Q: What does r²SCAN+rVV10 shifted to the HSE06 gap give for rubidium manganese gold sulfide (RbMnAuS2) (No. 67)?
A: The n (E ∥ a, λ = 589 nm) is 2.88, the refractive index along the b axis at 589 nm is 2.38 and the refractive index along the c axis at 589 nm is 2.59.